{"formula": "rutile tin(IV) oxide", "case": "Ag at the Sn position, charge -1, spin 1, about D2h symmetry, nucleus: Sn with 6 O at 2.02 to 2.08 Å, 3.19 Å from the atom with the most spin, mean of 2 alike", "xc": "HSE06", "remark": "the isotropic part lacks core polarization", "smallest-magnitude principal value of the ¹¹⁹Sn hyperfine tensor [MHz]": 100, "A(¹¹⁹Sn) principal value (middle in magnitude) [MHz]": 106, "principal ¹¹⁹Sn hyperfine coupling constant of largest magnitude [MHz]": 107}